Task: estimate the DD-RSH-CAM result for the point defect K_Zr in monoclinic zirconium(IV) oxide.
Answer: shortest K–O bond length, q = -3 2.33 Å and distance of the K atom from the lattice site, charge -3 0.14 Å